First-principles data

formula, symmetry, functional, remark, formation energy per atom [eV/atom], lab value
Te3 Ti1 Zr1, "P2₁/m, #11", DFT (r2SCAN), -, -0.96, -
Ag2 Cu7, "I4/mmm, #139", DFT (LDA), doubtful: it includes the strain energy of another functional's geometry, 0.06, -
As1 Nb2 Ni1, "P2₁/m, #11", SevenNet-0 (machine-learned potential), -, -0.47, -
Bi3 In3 S7 Se1, "Cm, #8", DFT (r2SCAN), -, -0.48, -
Cs2 S3 Te1 Y2, "P3m1, #156", DFT (r2SCAN), -, -2.02, -
Au1 La5, "P4/mmm, #123", DFT-PBEsol, -, -0.24, -
ordered Cs₀.₂₅Rb₀.₇₅Au, "R3̄m, #166", DFT-PBEsol, -, -0.12, -
C1 Ge4 Si1 Sn4, "P1, #1", DFT (r2SCAN), -, 0.21, -
Bi1 Cs1 Mg1, "P4/nmm, #129", TM, doubtful: it includes the strain energy of another functional's geometry, -0.50, -
Co2 Ni1 Te6, "P3̄1m, #162", r2SCAN+rVV10, -, -0.21, -
Ir1 Ni4 Zn5, "P4/mmm, #123", DFT (r2SCAN), doubtful: it includes the strain energy of another functional's geometry, -0.24, -
C5 Ge3, "Cm, #8", PET-OMAD-S+D3(BJ) (machine-learned potential), -, 0.67, -
Au2 Hg1 S1 Si1 Te3, "Cm, #8", DFT (r2SCAN), -, -0.13, -
Na2ThP2, P-3m1, DFT (r2SCAN), -, -1.05, -
Cu2SiS3, Fdd2, MACE-MPA-0 (machine-learned potential), -, -0.45, -
F1 La2 N1 Se1, "C2/m, #12", DFT-PBEsol, -, -2.44, -
Au1 Bi2 Cs3 Rb2, "R3̄m, #166", r2SCAN+D4, -, -0.53, -
Ba2 Ge1 P2, "P2₁/c, #14", DFT-PBEsol, -, -0.89, -
BiBO3, P21/c, MACE-MPA-0+D3(BJ) (machine-learned potential), -, -2.09, -
Mg5Zr2Ta2, Immm, SG4, -, 0.13, -
ScPdSi, Pnma, DFT (r2SCAN), -, -1.02, -
Al2 Ca1 Cu2, "P4/nmm, #129", AM05, -, -0.20, -
Ge1 Nb1 Pt1, "Pnma, #62", DFT-PBEsol, -, -0.59, -
ordered InSe₀.₅S₀.₅, "P2/m, #10", PET-OMAD-S (machine-learned potential), -, -0.50, -
Hf4 N3 O2, "Cm, #8", MACE-MPA-0 (machine-learned potential), -, -2.23, -
Ba2Au3Ge, Pmm2, WC, -, -0.66, -
C4 N1 Zr5, "Immm, #71", SG4, doubtful: it includes the strain energy of another functional's geometry, -1.14, -
PdZn5, Amm2, DFT-PBEsol, -, -0.21, -
RuWO5, Pmma, DFT-PBEsol, -, -1.62, -
Ta6WCo5, Immm, MACE-MPA-0 (machine-learned potential), not the ground state, -0.09, -
Al8 Pt4 Ru1 W1, "C2/m, #12", OFR2, -, -0.77, -
alpha-LaS2, P21/c, MS1, doubtful: it includes the strain energy of another functional's geometry, -1.99, LaS2 (phase not stated): formation enthalpy = -656 kJ/mol (298 K)